Computed values

monoclinic ordered Hf0.25Ti0.75O2 (P2/m), ε_biax = +1.2% in the (001) plane | GFN1-xTB (tight binding) | strain energy 2.075 meV per atom | ⟨σ_∥⟩ (tension positive) 2.841 GPa
tetragonal ordered Hf0.25Zr0.75O2 (P-4m2), ε_biax = -0.8% in the (001) plane | PET-OMAD-S (machine-learned potential) | strain energy 2.440 meV per atom | ⟨σ_∥⟩ (tension positive) -4.484 GPa
monoclinic NbS2Cl2 (C2/m), uniaxial [100] strain of -0.8% | DFT-LDA | strain energy 0.277 meV per atom | tension-positive uniaxial stress -0.578 GPa
SrVBi2 (I4/mmm), -1.5% biaxial strain in the (001) plane | SevenNet-0 (machine-learned potential) | strain energy 3.111 meV per atom | ⟨σ_∥⟩ (tension positive) -1.089 GPa
W3MoS2Se6 (P3m1), +0.8% biaxial strain in the (0001) plane | CHGNet 0.3.0+D3(BJ) (machine-learned potential) | strain energy 2.226 meV per atom | ⟨σ_∥⟩ (tension positive) 2.191 GPa
MgFeClBr3, sheet, +2% uniaxial strain in its plane, at right angles to a shortest lattice vector | PET-OMat-S (machine-learned potential) | strain energy 1.563 meV per atom | 2D uniaxial stress σ (positive in tension) 0.600 N/m
GaAlP2 (P3m1), -1.5% uniaxial strain along [0001] | GFN1-xTB (tight binding) | strain energy 2.073 meV per atom | tension-positive uniaxial stress -2.005 GPa
α-quartz SiO2 (P3221), +1% biaxial strain in the (0001) plane | PET-OMAD-S+D3(BJ) (machine-learned potential) | strain energy 0.618 meV per atom | ⟨σ_∥⟩ (tension positive) 0.794 GPa
cubic ordered Mg0.75Zn0.25O (Pm-3m), uniaxial [110] strain of -0.5% | DFT (PBE) | strain energy 0.227 meV per atom | tension-positive uniaxial stress -1.337 GPa
tetragonal NaLaHf2O6 (I-42m), ε_biax = -2% in the (110) plane | r2SCAN meta-GGA (remark: doubtful) | strain energy 14.05 meV per atom
triclinic cadmium pyroborate (Cd2B2O5) (P-1), under biaxial strain of +1.5% in the (010) plane, other dimensions fixed | PET-OMAD-S (machine-learned potential) | strain energy 4.052 meV per atom | ⟨σ_∥⟩ (tension positive) 3.578 GPa
Sn3SiGe4 (P3m1), -1.5% biaxial strain in the (11-20) plane | GFN1-xTB (tight binding) | strain energy 2.568 meV per atom | ⟨σ_∥⟩ (tension positive) -1.000 GPa
wurtzite CdO (P63mc), +1% biaxial strain in the (11-20) plane | PET-OMat-S (machine-learned potential) | strain energy 1.057 meV per atom | ⟨σ_∥⟩ (tension positive) 1.017 GPa
monoclinic zirconium chloride (ZrCl4) (P2/c), sheared by +2.25% between the [010] and [001] axes | PBE+D3(BJ) | strain energy 0.439 meV per atom | tangential stress 0.224 GPa
hexagonal Ti6AlSiC4 (P-6m2), ε_biax = +3% in the (0001) plane | PET-OMAD-S (machine-learned potential) | strain energy 23.36 meV per atom | ⟨σ_∥⟩ (tension positive) 9.875 GPa
rhombohedral ordered ZnS0.8Se0.2 (R3m), +2% strain along [0001], no Poisson relaxation | DFT (PBEsol) | strain energy 3.129 meV per atom | tension-positive uniaxial stress 2.718 GPa